Formula  System  Functional  Work function Φ [eV]
Al2Ta2Hf  slab model of the (100) surface, about 11 Å thick (on the ordered crystal's own axes), with In for the outermost Al  hybrid DFT (HSE06)  4.30